Simulation summary

La3Au9Sn2 in Immm
functional: r2SCAN
interband ε2 (0.5 eV): 93
interband ε2 (0.75 eV): 73
interband ε2 (1 eV): 52
interband ε2 (1.25 eV): 36
interband ε2 (1.5 eV): 25
interband ε2 (2 eV): 16

Ba2In in I4/mmm
functional: r2SCAN
interband ε2 (3 eV): 5.3
interband ε2 (5 eV): 2.6

trigonal CaAlGe2 in P-3m1, #164
functional: r2SCAN
interband ε2 (0.5 eV): 2.7
interband ε2 (0.75 eV): 2.8
interband ε2 (1 eV): 3.3
interband ε2 (1.25 eV): 4.0
interband ε2 (1.5 eV): 6.9
interband ε2 (2 eV): 12

orthorhombic Ca3Pd4Zn4 in Immm, #71
functional: r2SCAN
interband ε2 (0.5 eV): 86
interband ε2 (0.75 eV): 44
interband ε2 (1 eV): 35
interband ε2 (1.25 eV): 25
interband ε2 (1.5 eV): 18
interband ε2 (2 eV): 12

cubic BaSrMgTaO6 in F-43m, #216
functional: r2SCAN
interband ε2 (3 eV): 0.16
interband ε2 (5 eV): 0.20

Ni4IrPt4 in I4/mmm
functional: r2SCAN
interband ε2 (3 eV): 12
interband ε2 (5 eV): 5.4

tetragonal Ni3Ir in I4/mmm, #139
functional: r2SCAN
interband ε2 (3 eV): 16
interband ε2 (5 eV): 4.9

orthorhombic Ba3Ge5 in Cmcm, #63
functional: r2SCAN
interband ε2 (3 eV): 14
interband ε2 (5 eV): 8.0

tetragonal LuOs2Si2 in I4/mmm, #139
functional: r2SCAN
interband ε2 (3 eV): 11
interband ε2 (5 eV): 9.6

tetragonal NiRhPt in I4mm, #107
functional: r2SCAN
interband ε2 (3 eV): 13
interband ε2 (5 eV): 4.9

hexagonal MgNi3Si2 in P63/mmc, #194
functional: r2SCAN
interband ε2 (0.5 eV): 32
interband ε2 (0.75 eV): 28
interband ε2 (1 eV): 21
interband ε2 (1.25 eV): 19
interband ε2 (1.5 eV): 23
interband ε2 (2 eV): 13

monoclinic Ta5Mo3 in C2/m, #12
functional: r2SCAN
interband ε2 (3 eV): 22
interband ε2 (5 eV): 17